First-principles data

PET-OMAD-S (machine-learned potential) predicts that a neutral Zr vacancy (site 3 of 3) in Zr3TiAs4 (P3m1) (32-atom cell, from the pure elements) has an energy of formation of 2.94 eV.
r²SCAN predicts that Ta3Te4 (P63/m) has an average volume per atom of 26.1 A^3/atom.
GGA-PBEsol gives ScY2Zn (#99) a lowest zone-centre optic mode frequency (negative when imaginary) of 101.9 cm⁻¹.
HSE06 predicts that a hafnium-on-uranium substitution (Hf_U) in Ir2Si2U (#139) (1 out of 6) has a density of states N(E) averaged over approximately E_F ± 0.4 eV of 0.268 states/eV per atom, a spin polarisation near the Fermi level of -3.75 %, a net spin magnetization integrated over the cell of 2.427 Bohr magnetons and a max. atomic spin moment m_s of 2.327 Bohr magnetons.
LAK gives a free-standing 2D crystal of InS3Si a theoretical largest gap near E_F of 2.208 eV and a theoretical electronic gap between occupied and empty levels of 2.208 eV.
MVS gives a (001) film of ZrPdIn2 (about 10 Å thick (on the ordered crystal's own axes), with Tl for the outermost In) a density of states N(E) averaged over approximately E_F ± 0.2 eV of 0.534 states/eV per atom.
r²SCAN gives Sc9SbGe6 (P-6) (close pair) a closest separation of the Sb atom pair of 3.161 angstrom.
r²SCAN gives a neutral Au interstitial in Zr4Au3In (P4/mmm) (32-atom cell, from the pure elements) an energy of formation of 1.69 eV.
HSE06 gives a silicon-on-indium substitution (Si_In) (site 2 of 2) in ordered In0.6Al0.4As (#119) (1 out of 9) a theoretical largest gap near E_F of 1.076 eV and a theoretical electronic gap between occupied and empty levels of 0.000 eV.
rev-vdW-DF2 predicts that Heusler AlCu2Ti has a density of states N(E) averaged over approximately E_F ± 0.4 eV of 0.452 states/eV per atom.
r²SCAN gives Ba2PdPt (#11) an average volume per atom of 30.0 A^3/atom.
r2SCAN+D4+SOC predicts that a neutral mercury-site vacancy (V_Hg) (next to 1 S and 3 Se) in ordered HgS0.25Se0.75 (#25) (32-atom simulation cell) has a theoretical electronic gap between occupied and empty levels of 0.000 eV.